First-principles data

a shorted capacitor of polar (Pca21) Hf0.5Zr0.5O2 (001) between B-ended TiB2(0001) electrodes, 8 cation planes thick, ordered alloy, AlB2-type TiB2 strained to fit the film, abrupt single-domain model, polarization counted from cubic fluorite / RPBE on r²SCAN+rVV10 geometries (remark: not checked against measurements) / internal electric field along the film normal (positive along the polarization): 3.4 MV/cm